First-principles data

compound	space group	system	method	remark	solute–vacancy binding energy (positive = attractive) [eV]
platinum dialuminide	Fm3̄m, No. 225	vacancy-mediated Y diffusion, substituting for Al, as a complex with a vacant Al site	PBEsol on r2SCAN geometries	not checked against measurements; may not be converged with the cell's size	0.67
Ti3SiC2	P63/mmc	Ca migration by the vacancy mechanism, on Si's site, paired with a vacancy of Si	r²SCAN	not checked against measurements	-0.10
dimolybdenum carbide	Pbcn, No. 60	vacancy-mediated Ta diffusion, Mo-site substitution plus Mo vacancy, a < c < b cell convention	r²SCAN	not checked against measurements	0.03
molybdenum phosphide	P6̄m2, No. 187	vacancy-mediated Pt diffusion, substituting for Mo, as a complex with a vacant Mo site	r²SCAN	not checked against measurements; a structure wasn't relaxed in its final electronic state	0.29
intermetallic Ni₂Al₃	P3̄m1, No. 164	vacancy-mediated Ta diffusion, substituting for Ni, as a complex with a vacant Ni site	RPBE on r2SCAN geometries	not checked against measurements; may not be converged with the cell's size	1.28
tantalum aluminum carbide Ta₂AlC	P6₃/mmc, No. 194	vacancy-mediated Nb diffusion, substituting for Al, as a complex with a vacant Al site	RPBE on r2SCAN geometries	not checked against measurements	-0.07
tantalum nitride	P6̄m2, No. 187	vacancy-mediated Ir diffusion, substituting for Ta, as a complex with a vacant Ta site	RPBE on r2SCAN geometries	not checked against measurements; may not be converged with the cell's size	1.83
ruthenium aluminide	Pm3̄m, No. 221	vacancy-mediated Cd diffusion, substituting for Ru, as a complex with a vacant Ru site	PBEsol on r2SCAN geometries	not checked against measurements	0.22
titanium aluminum carbide Ti₂AlC	P6₃/mmc, No. 194	vacancy-mediated Ni diffusion, substituting for Al, as a complex with a vacant Al site	r²SCAN	not checked against measurements	0.22
ruthenium monosilicide	Pm3̄m, No. 221	vacancy-mediated Co diffusion, substituting for Ru, as a complex with a vacant Ru site	optB86b-vdW on r2SCAN geometries	not checked against measurements	0.21
Ti2N	P42/mnm	Fe migration by the vacancy mechanism, on Ti's site, paired with a vacancy of Ti	r²SCAN	not checked against measurements	0.37
IrO2	P42/mnm	Mo migration by the vacancy mechanism, on Ir's site, paired with a vacancy of Ir	r²SCAN	not checked against measurements	1.58
Ru2Al3	I4/mmm	W migration by the vacancy mechanism, on Al's site, paired with a vacancy of Al	optB86b-vdW on r2SCAN geometries	not checked against measurements	0.23
iridium monosilicide	Pnma, No. 62	vacancy-mediated Ru diffusion, substitutional on the Ir site, paired with an Ir vacancy, b < a < c setting	r²SCAN	not checked against measurements	0.03
Ti2AlN	P63/mmc	Ag migration by the vacancy mechanism, on Al's site, paired with a vacancy of Al	r²SCAN	not checked against measurements	0.02
tantalum diboride	P6/mmm, No. 191	vacancy-mediated Rh diffusion, substituting for Ta, as a complex with a vacant Ta site	r²SCAN	not checked against measurements; the ideal crystal is unstable in this method	-0.03
Ti2CN	I41/amd	Os migration by the vacancy mechanism, an ordered alloy, on Ti's site, paired with a vacancy of Ti	r²SCAN	not checked against measurements	0.40
vanadium nitride	P6̄m2, No. 187	vacancy-mediated Bi diffusion, substituting for N, as a complex with a vacant N site	PBEsol on r2SCAN geometries	not checked against measurements; a structure wasn't relaxed in its final electronic state	0.89
Ni2Si	Pnma	Ga migration by the vacancy mechanism, on Ni's site, paired with a vacancy of Ni, axes b < a < c	r²SCAN	not checked against measurements	0.23
molybdenum monocarbide	P6̄m2, No. 187	vacancy-mediated Bi diffusion, substituting for C, as a complex with a vacant C site	PBEsol on r2SCAN geometries	not checked against measurements	0.40
intermetallic IrAl	Pm3̄m, No. 221	vacancy-mediated Si diffusion, substituting for Ir, as a complex with a vacant Ir site	RPBE on r2SCAN geometries	not checked against measurements	0.06
titanium monosilicide	Pnma, No. 62	vacancy-mediated Sc diffusion, substituting for Ti, with an Ti vacancy partner, cell setting b < c < a	optB86b-vdW on r2SCAN geometries	not checked against measurements	0.01
rhodium silicide	Pnma, No. 62	vacancy-mediated Ru diffusion, substitutional on the Rh site, paired with a Rh vacancy, b < a < c setting	r²SCAN	not checked against measurements	0.11
niobium trialuminide	I4/mmm, No. 139	vacancy-mediated Fe diffusion, substituting for Al, as a complex with a vacant Al site	PBEsol on r2SCAN geometries	not checked against measurements	0.01